First-principles data

At the DFT (r2SCAN) level, monoclinic V8Mo3 (space group C2/m) shows a lattice constant a of 12.38 Å, a lattice constant b of 4.318 Å, a lattice constant c of 6.543 Å, a density of 7.582 g/cm³, a mean distance to the nearest neighbour of 2.554 Å and a β of the conventional cell of 119.5 °.
At the DFT (r2SCAN) level, a palladium substitutional on iridium in trigonal Sc3Ir3Ge2Si (space group P31m) (substituted fraction x = 1/9) shows a lattice constant a of 6.640 Å, a lattice constant c of 3.804 Å, a mean distance from the doped site to its 12 nearest neighbours of 2.841 Å and a change in volume per atom of 0.471 %.